DFT results

Task: estimate the DFT-HSE06 result for a vacant N site near the interface of SiO₂ on Si₃N₄ (3-coordinated site (all Si) in amorphous Si₃N₄, 3.6 Å away from interface 2) (remark: one site in one model).
Answer: spin-only total magnetic moment of the supercell, charge state -2 1 Bohr magnetons, minimum silicon–silicon separation across the vacancy in the -2 charge state 3.18 Å and Hirshfeld spin population of the most spin-polarized atom, Si, charge state -2 0.18 Bohr magnetons

Q: What does rev-vdW-DF2 give for the reaction 5/8 Mo3Si(s) + SiH2Cl2(g) → 3/8 Mo5Si3(s) + 1/2 SiCl4(g) + H2(g) (remark: not checked against measurements)?
A: The electronic energy change of the reaction, ΔE is -0.46 eV, the Gibbs free energy of reaction at 200 °C and 1 bar partial pressure of each gas is -0.65 eV, the Gibbs free energy of reaction at 300 °C and 1 bar partial pressure of each gas is -0.68 eV and the Gibbs free energy of reaction at 400 °C and 1 bar partial pressure of each gas is -0.71 eV.

Task: estimate the LAK result for NiAs-type PtBi (P63/mmc) (r2SCAN structure).
Answer: ballistic conductance per unit area across the (0001) plane 0.694 ×10¹⁵ S/m², ballistic conductance per unit area across the (10-10) plane 0.791 ×10¹⁵ S/m², ballistic conductance per unit area across the (11-20) plane 0.805 ×10¹⁵ S/m² and ballistic conductance per unit area across the (10-11) plane 0.754 ×10¹⁵ S/m²

Q: What does transition-state theory on HSE06-D3(BJ)//r2SCAN+rVV10 give for the reaction Si-H* + AlCl3 → Si-AlCl2* + HCl (ligand exchange on a hydrogen-ended surface) on 2×1-reconstructed Si(100) with each dimer atom terminated by one H (cell cross-section 1.18 nm² parallel to the surface) (remark: not checked against measurements; the products lie above the transition state)?
A: The log10 of the rate in s⁻¹ per unoccupied site for gas-phase reactant at 1 Torr crossing the barrier at 200 °C is -3.9, the log10 of the rate in s⁻¹ per unoccupied site for gas-phase reactant at 1 Torr crossing the barrier at 300 °C is -2.9, the log10 of the rate in s⁻¹ per unoccupied site for gas-phase reactant at 1 Torr crossing the barrier at 400 °C is -2.1, the common logarithm of the rate constant in s⁻¹ for the adsorbed reactant to cross the barrier at 100 °C is -5.5, the common logarithm of the rate constant in s⁻¹ for the adsorbed reactant to cross the barrier at 200 °C is -1.6 and the common logarithm of the rate constant in s⁻¹ for the adsorbed reactant to cross the barrier at 300 °C is 1.0.

Q: What does rev-vdW-DF2 give for the reaction Al(CH3CH(CH2)CH3)(CH3)* → Al(CH3CH(CH2)CH3)* + CH3* on Al-terminated γ-TiAl(110)?
A: The d(Al–C) at the transition state for the bond being cleaved is 2.40 Å, the rigid-slab imaginary frequency at the first-order saddle point, given as a positive number is 1 1/cm, the net Bader charge of the adsorbate at the transition state is -0.67 e and the change in forward activation energy on including zero-point energy is 0.00 eV.

Task: estimate the r2SCAN+rVV10 with PBEsol's Born charges and ε∞ result for anatase-type TiO₂ doped with 2 Ti-site In and 2 O-site Cl per 8 formula units (single-domain Cm phase, lowest-energy configuration sampled, clamped at its stress-free lattice, 0 K, parent anatase axes ordered a ≤ b) (remark: this method missed its lab check; the anatase cell is probably only metastable).
Answer: static relative permittivity ε_r (lowest principal value) 12.0, principal static dielectric constant ε_2 (ε_1 ≤ ε_2 ≤ ε_3) 17.9 and static relative permittivity ε_r (maximum principal value) 19.9

Q: What does r2SCAN with HSE06 band edges give for La on Al's site in wurtzite AlN (P63mc)?
A: The most positive thermodynamically stable charge state is 1 e and the lowest thermodynamically stable charge state is 0.00 e.

Q: What does rev-vdW-DF2 give for the O-transfer step from adsorbed CO₂ to the Mo(110) surface, CO₂* → CO* + O* (remark: this method missed its lab check)?
A: The activation energy from the adsorbed reactant is 0.27 eV and the transition-state energy relative to the gas-phase reactant is -1.29 eV.

Q: What does r2SCAN+rVV10 give for the reaction MoCl5 → MoCl4* + Cl* at a full inhibitor layer of 3-hexyne (bound by hexyne → C6H9* + ½ H2; 3.0 per nm²) on bare Pt(111) slab (cell footprint 1.67 nm²) (remark: a surface atom is drawn up, over an unknown barrier; an unconfirmed saddle)?
A: The net Bader charge of the reacting Mo atom at the TS is 1.82 e and the net Bader charge of the reacting Cl atom at the TS is -0.45 e.

Task: estimate the r2SCAN-D4//ωB97X-D3(BJ) result for the gas-phase dissociative electron attachment e⁻ + NHEt → NEt + H⁻ (parent molecule: ethylaminyl radical) (remark: not checked against measurements).
Answer: thermochemical threshold E_th(0 K) 2.89 eV

Q: What does transition-state theory on r2SCAN+rVV10 (no better than guessing on published processes) give for the initial uptake of HfCl4 after the inhibitor 3-hexyne (100 Pa; a layer with a one-molecule gap in each cell wherever it stays) on bare Pt(111) as against amorphous SiO₂ with 4.1 × 10¹⁴ OH/cm² (p_precursor = 10 Pa) (remark: this method missed its lab check on sticking probabilities; first steps on ideal surfaces, not a film's selectivity; one patch of a glass that a learned potential made; the slab has a lower form; this approach missed its lab check on selectivity; uptake on Pt(111) may be too low)?
A: The log10 of the uptake selectivity for Pt(111) over SiO₂ (ratio of rates) at 150 °C is 0.0.

Q: What does DFT-r2SCAN give for interstitial H near the interface of Al2O3 on Al0.25Ga0.75N(0001) (5.0 Å into the Al0.25Ga0.75N from interface 2, the N face, (000-1), of Al0.25Ga0.75N against Al2O3, bonded to 1 Ga + 1 N at charge +1, bonded to 1 Al + 2 Ga at charge -1) (remark: one site in one model; one charge is only metastable; the same calculation in HSE06 missed its lab check)?
A: The Fermi level position above the Al₀.₂₅Ga₀.₇₅N VBM where the stable charge state changes between +1 and 0 is 3.07 eV.

Task: estimate the optB88-vdW//r2SCAN+rVV10 result for the reaction Hf(OtBu)4 → Hf(OtBu)3* + OtBu* (Hf(OtBu)4 = tetrakis(tert-butoxo)hafnium) on amorphous Al₂O₃ surface bearing 7.2 OH groups per nm² (cell footprint 2.22 nm²) (remark: r2SCAN+rVV10 missed its lab check on barriers; one patch of a glass that a learned potential made; the saddle may be that of another motion; the slab has a lower form).
Answer: ΔE_TS (vs. separated reactants) -1.38 eV

Q: What does r2SCAN+rVV10 give for monoclinic (P21/c) HfO2 with In on 3.12% of the cation sites and Nb on 3.12% of the cation sites (stress-free, one quasi-random Hf30InNbO64 cell) (remark: not checked against measurements)?
A: The average high-frequency dielectric constant ε_∞ is 4.64.

Q: What does DFT-r2SCAN give for an O atom (bonded to 1 In and 2 Ga; 3.60 Å from the defect) at interstitial H (charge +1; as a hydroxyl; nearest metals Ga at 2.4 Å, Ga at 2.5 Å, Ga at 2.6 Å, Ga at 2.6 Å and In at 2.7 Å) in amorphous 1:4:1 indium-gallium-zinc oxide (remark: not checked against measurements; a learned potential made the glass; without the cell's charged background, about 0.2 eV higher per unit of positive charge; with the core hole its sign may differ)?
A: The initial-state oxygen 1s core-electron binding energy minus its mean value in the film without defects is -0.39 eV and the O 1s binding energy shift in the initial-state approximation, relative to the same atom without the defect is 0.09 eV.

Q: What does r2SCAN+rVV10 give for the perovskite phase of KTaO₃ ((001) film at 0% biaxial strain, space group Pm-3m) (remark: not checked against measurements)?
A: The Ta-site ECoN is 6, the maximum tantalum offset with respect to its site in the ideal structure is 0.00 Å and the maximum oxygen offset with respect to its site in the ideal structure is 0.00 Å.